Simulation summary

Crystal	Symmetry	System	Theory	Result	measured
GaSn₁₁	Cm	-	MACE-MPA-0 (machine-learned potential)	lowest zone-center optical phonon frequency (negative if imaginary) 24.50 cm-1	-
LaNaO₆Ti₂	P4/mmm	-	MACE-MPA-0 (machine-learned potential)	lowest zone-center optical phonon frequency (negative if imaginary) -40.03 cm-1	-
MnCoNi6	Pmm2	-	MEAM (force field)	lowest zone-center optical phonon frequency (negative if imaginary) 150.7 cm-1	-
CdCl₄Mg	-	nanosheet, uniaxially strained in-plane by +4%, normal to a shortest lattice vector	PET-OMAD-S+D3(BJ) (machine-learned potential)	lowest zone-center optical phonon frequency (negative if imaginary) 66.89 cm-1	-
CaO₄Sr	I422	uniaxially strained by -1.5% along [001]	vdW-DF2	lowest zone-center optical phonon frequency (negative if imaginary) 170.5 cm-1	-
BaO₃Zr	I4/mcm	uniaxially strained by -0.5% along [001]	GGA-PBEsol	lowest zone-center optical phonon frequency (negative if imaginary) -31.63 cm-1	-
IrAl2	P4/mmm	+1.5% uniaxial strain along [110]	RPBE	lowest zone-center optical phonon frequency (negative if imaginary) 178.6 cm-1	-
BiGeSbSe₄	I4̄m2	-	SevenNet-0 (machine-learned potential)	lowest zone-center optical phonon frequency (negative if imaginary) -103.9 cm-1	-
Al4WC5	R-3m	-	MACE-MPA-0 (machine-learned potential)	lowest zone-center optical phonon frequency (negative if imaginary) -75.75 cm-1	-
SeTeW	-	nanosheet, both in-plane lattice constants changed by +4.8%	MACE-MPA-0 (machine-learned potential)	lowest zone-center optical phonon frequency (negative if imaginary) 121.9 cm-1	-
AlAsIn₂P₂	P3m1	-	GGA-PBE	lowest zone-center optical phonon frequency (negative if imaginary) 45.62 cm-1	-
TaNbP2	Imm2	-	LDA	lowest zone-center optical phonon frequency (negative if imaginary) 162.4 cm-1	-
TlNaPb2I6	P4/mmm	-	PET-MAD-S 1.6 (machine-learned potential)	lowest zone-center optical phonon frequency (negative if imaginary) -84.70 cm-1	-
MoSTe	R3m	-	PBE+D3(BJ)	lowest zone-center optical phonon frequency (negative if imaginary) 161.2 cm-1	-
macedonite (O₃PbTi)	-	+3% biaxial strain parallel to (001), zero out-of-plane strain	GGA-PBEsol	lowest zone-center optical phonon frequency (negative if imaginary) 71.69 cm-1; direction-averaged optical dielectric constant 6.932; orientationally averaged refractive index in the long-wavelength limit 2.633; extraordinary minus ordinary refractive index -0.101	unstrained O3PbTi (P4mm): electronic permittivity 6.25, refractive index 2.6977 (at 589 nm)
Cd₃MgS₃Se	R3m	-	PET-OMAD-S (machine-learned potential)	lowest zone-center optical phonon frequency (negative if imaginary) 45.72 cm-1	-